First-principles data

r²SCAN+rVV10 gives CsKTe₃ [Cmc2₁] a net magnetic moment of 0.00 μB per atom. DFT (PBE) gives Li₄GeO₄ [Cmcm] a net magnetic moment of 0.00 μB per atom. DFT (PBE) gives AlTaO₄ [I4₁/amd] a net magnetic moment of 0.00 μB per atom. hybrid DFT (HSE06) predicts that LiLa₂OsO₆ [C2/m] has a net magnetic moment of 0.00 μB per atom. DFT (r2SCAN) predicts that CaGdCu₂Ge₂ [P3̄m1] has a net magnetic moment of 0.00 μB per atom. DFT (r2SCAN) predicts that Na3TlPb4 [I4122] has a net magnetic moment of 0.00 μB per atom. hybrid DFT (HSE06) gives ZrTeI₂ [C2/m] a net magnetic moment of 0.00 μB per atom. DFT (PBE) gives PbSO₄ [C2/m] a net magnetic moment of 0.00 μB per atom. DFT (r2SCAN) predicts that Mn₂Ge [P6₃/mmc] has a net magnetic moment of 0.00 μB per atom. DFT (r2SCAN) gives PbZn₄HfO₈ [C2/m] a net magnetic moment of 0.00 μB per atom. DFT (r2SCAN) predicts that La6CoInSi [Immm] (remark: the magnetic order is undecided) has a net magnetic moment of 0.00 μB per atom. DFT (r2SCAN) predicts that TlBa₂RuO₆ [C2/m] has a net magnetic moment of 0.00 μB per atom. DFT (r2SCAN) predicts that rock-salt GdP has a net magnetic moment of 0.00 μB per atom. DFT (r2SCAN) predicts that MgNiSi [Cmcm] has a net magnetic moment of 0.00 μB per atom. DFT (r2SCAN) gives Lu₃Os [Pnma] a net magnetic moment of 0.00 μB per atom. DFT (r2SCAN) gives ZrGa₂ [Cmmm] a net magnetic moment of 0.00 μB per atom.